First-principles data

Rh3AgCu2Al2 (Pmmm), +1.6% uniaxial strain along [010]
functional: r²SCAN
lattice constant a: 4.153 Å
lattice constant b: 4.322 Å
lattice constant c: 6.002 Å
density: 9.212 g/cm³
mean distance to the nearest neighbour: 2.544 Å
shortest distance from Rh to its first shell of neighbours: 2.515 Å

tetragonal Fe5Pt4Ni (P4/mmm), -0.75% [001] uniaxial strain
functional: PBEsol
theoretical band gap: 0.00 eV

triclinic C5H8BrIN2OTe (P-1)
functional: SevenNet-l3i5+D3(BJ) (machine-learned potential)
formation energy: -0.28 eV per atom

cubic CaLi2Ga (Fm-3m)
functional: PET-OMAD-S (machine-learned potential)
lowest optical phonon at the zone centre (negative if imaginary): 128.9 cm⁻¹

WSnSeS3, sheet
functional: r²SCAN
mean distance to the nearest neighbour: 2.467 Å
height between the outermost atoms: 3.251 Å
lattice constant a: 3.347 Å
lattice constant b: 6.423 Å
mean distance from the Sn site to its 6 nearest neighbours: 2.718 Å

La2Co4SiGeN2 (Amm2), spins alternating (010) planes
functional: PBEsol
volume: 13.8 Å³ per atom

monoclinic SnGeSi4N8 (Pm), -1% [100] uniaxial strain
functional: r²SCAN
longest distance from Sn to its first shell of neighbours: 2.018 Å

Sr2SBr2 (R-3m)
functional: DD-RSH-CAM
theoretical band gap: 5.80 eV

tetragonal iron oxyfluoride (P4_12_12)
functional: LDA
remark: not the ground state
density of states within about 0.4 eV of the Fermi level: 0.843 states/eV per atom
spin polarisation near the Fermi level: -49.51 %
largest spin moment on one atom: 3.965 μB
measured: FeOF (tetragonal, P42/mnm): ordered moment 4.8 μB (for Fe, neutron diffraction)

rhombohedral Ag3NbS3Se (R3m)
functional: HSE06
volume: 29.1 Å³ per atom

orthorhombic Hf2N2BrI (Pmm2)
functional: PET-OMAD-S+D3(BJ) (machine-learned potential)
volume: 20.9 Å³ per atom

Zr2PtS6 (P-31m)
functional: HSE06+D3
theoretical band gap: 2.07 eV